{"formula": "clean Si(001)-2×1", "case": "reaction GeH4(g) → GeH3* + H* (dissociative adsorption; GeH3 goes to the Ge atom and H to the Si atom) at the two atoms of one dimer (bare Si and bare Ge), 2.36 nm² cell", "xc": "r²SCAN+rVV10", "R(Ge-Ge) in the transition-state geometry, new bond [angstrom]": 2.92, "d(H–Si) at the TS (bond formed) [angstrom]": 1.58, "TS bond length of the Ge–H bond that is cleaved [angstrom]": 1.89, "minimum possible magnitude of the imaginary frequency at the saddle point [cm⁻¹]": 218}